Computed values

* garnet-type Sr3In2Ge3O12: r²SCAN+U, scaled to measurement energy of Mn²⁺'s emission from r2SCAN+U 2.18 eV
* YCuMgS3 (Pnma): r²SCAN+U, scaled to measurement energy of Mn²⁺'s emission from r2SCAN+U 1.79 eV